KMgRhCl6 (P312) by BEEF-vdW => formation energy -1.48 eV atom⁻¹
CsKHgTe (F-43m) by PET-OMat-S (machine-learned potential) => formation energy -0.76 eV atom⁻¹
CuInSb (P4/nmm) by HSE06 (remark: doubtful: it includes the strain energy of another functional's geometry) => formation energy 0.03 eV atom⁻¹
SrPtWO6 (P312) by vdW-DF-C09 => formation energy -2.07 eV atom⁻¹